Calculated properties

NiZrF6 (R-3m), on the lattice of PdZrF6 | DFT (PBEsol) (remark: doubtful) | average nearest-neighbour interatomic distance 2.046 Å | mean distance between the nickel site and the 6 closest atoms 2.075 Å
GaCs$_2$Cl$_5$ (No. 107), lattice parameters set to Cs$_2$InCl$_5$ values | DFT (r2SCAN) | average nearest-neighbour interatomic distance 2.636 Å | mean distance between the gallium site and the 5 closest atoms 2.313 Å
ZnTiN$_2$ (zinc titanium nitride) (No. 122), shear strain of +2.25% between the [001] and [100] directions | DFT (r2SCAN) | average nearest-neighbour interatomic distance 1.947 Å | minimum distance from Zn to its nearest neighbors 2.036 Å | distance from Zn to its farthest first-shell neighbor 2.047 Å
IrGe (No. 62), lattice parameters set to IrSi values | DFT (r2SCAN) | average nearest-neighbour interatomic distance 2.438 Å | mean distance between the germanium site and the 8 closest atoms 2.542 Å
AcHgO6I (P312), +3% biaxial strain in the (10-10) plane, other dimensions held | DFT (r2SCAN) | average nearest-neighbour interatomic distance 2.029 Å | minimum distance from Ac to its nearest neighbors 2.567 Å | distance from Ac to its farthest first-shell neighbor 2.630 Å
HgCd$_7$Se$_8$ (No. 156), lattice parameters set to Cd$_7$HgS$_8$ values | DFT (r2SCAN) | average nearest-neighbour interatomic distance 2.547 Å | mean distance between the selenium site and the 4 closest atoms 2.549 Å
Hg$_4$Be$_2$TeSe$_5$ (No. 8), -4.5% biaxial strain in (001), no Poisson relaxation | hybrid DFT (HSE06) | average nearest-neighbour interatomic distance 2.317 Å | minimum distance from Te to its nearest neighbors 2.365 Å | distance from Te to its farthest first-shell neighbor 2.718 Å
AlGa$_3$P$_3$Sb (No. 160), lattice parameters set to Ga$_3$AlP$_3$As values | DFT (r2SCAN) | average nearest-neighbour interatomic distance 2.342 Å | mean distance between the antimony site and the 4 closest atoms 2.518 Å
AlCa$_3$O (No. 221), uniaxial strain ε = +0.5% along [110] | DFT (r2SCAN) | average nearest-neighbour interatomic distance 2.612 Å
alpha-elemental tin, +1% biaxial strain in (110), no Poisson relaxation | DFT (r2SCAN) | average nearest-neighbour interatomic distance 2.859 Å | minimum distance from Sn to its nearest neighbors 2.859 Å | distance from Sn to its farthest first-shell neighbor 2.866 Å
AlInPAs (No. 25), +1.5% strain along [001], no Poisson relaxation | hybrid DFT (HSE06) | average nearest-neighbour interatomic distance 2.494 Å | minimum distance from As to its nearest neighbors 2.476 Å | distance from As to its farthest first-shell neighbor 2.621 Å
Al$_2$B$_3$N$_4$As (No. 44), lattice parameters set to Al$_2$B$_3$N$_4$P values | DFT (r2SCAN) | average nearest-neighbour interatomic distance 1.748 Å | mean distance between the arsenic site and the 4 closest atoms 1.950 Å
Ag$_2$GeS$_2$Te (No. 44), lattice parameters set to Ag$_2$SnS$_2$Te values | DFT (r2SCAN) | average nearest-neighbour interatomic distance 2.436 Å | mean distance between the germanium site and the 2 closest atoms 2.224 Å
GeSnS$_2$Te$_2$ (No. 156), lattice parameters set to TiSnS$_2$Te$_2$ values | r²SCAN+D3(BJ) | average nearest-neighbour interatomic distance 2.670 Å | mean distance between the germanium site and the 6 closest atoms 2.755 Å
WMo$_3$O$_{12}$ (No. 8), +2.4% biaxial strain in (001), no Poisson relaxation | DFT (r2SCAN) | average nearest-neighbour interatomic distance 1.758 Å | minimum distance from Mo to its nearest neighbors 1.737 Å | distance from Mo to its farthest first-shell neighbor 1.777 Å
In$_3$AlNP$_3$ (No. 8), shear strain of +1.2% between the [100] and [010] directions | DFT (r2SCAN) | average nearest-neighbour interatomic distance 2.256 Å | minimum distance from P to its nearest neighbors 2.375 Å | distance from P to its farthest first-shell neighbor 2.574 Å
Mg$_2$NaCsAs$_2$ (No. 99), lattice parameters set to CsNaMg$_2$P$_2$ values | DFT (r2SCAN) | average nearest-neighbour interatomic distance 2.893 Å | mean distance between the arsenic site and the 4 closest atoms 2.668 Å
BiTlAg$_2$Cl$_6$ (No. 146), +3% biaxial strain in (0001), no Poisson relaxation | DFT (r2SCAN) | average nearest-neighbour interatomic distance 2.745 Å | minimum distance from Cl to its nearest neighbors 2.664 Å | distance from Cl to its farthest first-shell neighbor 3.247 Å
PdPtFeTa (No. 119), +2% biaxial strain in (001), no Poisson relaxation | DFT (r2SCAN) | average nearest-neighbour interatomic distance 2.781 Å | minimum distance from Fe to its nearest neighbors 2.781 Å | distance from Fe to its farthest first-shell neighbor 2.797 Å
Li$_2$GeSe$_2$Te (No. 44), +3% biaxial strain in (001), no Poisson relaxation | DFT (r2SCAN) | average nearest-neighbour interatomic distance 2.472 Å | minimum distance from Te to its nearest neighbors 2.703 Å | distance from Te to its farthest first-shell neighbor 2.947 Å
Sr3La4O9 (R32), on the lattice of Ba3La4O9 | DFT (r2SCAN) | average nearest-neighbour interatomic distance 2.401 Å | average distance from the Sr site to its first coordination shell 2.659 Å
CuNi$_2$Zr (No. 123), lattice parameters set to TiNi$_2$Cu values | DFT (r2SCAN) | average nearest-neighbour interatomic distance 2.432 Å | mean distance between the zirconium site and the 10 closest atoms 2.581 Å
Al$_6$InP$_6$As (No. 160), lattice parameters set to GaAl$_6$P$_6$As values | hybrid DFT (HSE06) | average nearest-neighbour interatomic distance 2.359 Å | mean distance between the indium site and the 4 closest atoms 2.472 Å
HgNaRbF$_6$ (No. 149), lattice parameters set to CsNaHgF$_6$ values | DFT (r2SCAN) | average nearest-neighbour interatomic distance 2.208 Å | mean distance between the rubidium site and the 6 closest atoms 2.944 Å